Calculated properties

Sc3BiTe2, (001) thin film, film thickness ~12 Å, plane indexed on the ordered lattice, Se replacing the outermost Te atoms; mBEEF; WF: 3.12 eV